formula, case, theory, remark, quadrupole coupling C_Q of ¹¹⁵In [MHz], field-gradient asymmetry η
low-density amorphous InGaZnO4 (5.24 g/cm³), "In atom (bonded to 5 O at 2.03 to 2.25 Å), melt-quench model no. 7, without defects", r2SCAN meta-GGA, "such values missed their lab check, which had only other elements; a learned potential made the glass", -261, 0.26